Simulation summary

crystal	symmetry	theory	volume of the structure optimised with an ML potential alone [Å3/atom]	formation energy E_f from a purely MLIP-based relaxation [eV/atom]	energy above hull (E_hull) from relaxation with only a machine learning interatomic potential [meV per atom]
Zr3Sn	P63/mmc	a learned potential, which relaxed it where DFT didn't	21.83	-0.420	29
LaPtSn	I4_1md, no. 109	a learned potential, which relaxed it where DFT didn't	25.23	-1.020	112
RuPdBeAl	F-43m	a learned potential, which relaxed it where DFT didn't	12.11	-0.626	75
Li3Rh4Cd6H3	I4/mmm	a learned potential, which relaxed it where DFT didn't	13.90	-0.211	95
LiSb	P4/mmm, no. 123	a learned potential, which relaxed it where DFT didn't	21.02	-0.454	46
BaCa2Si	I4/mcm, no. 140	a learned potential, which relaxed it where DFT didn't	33.85	-0.184	180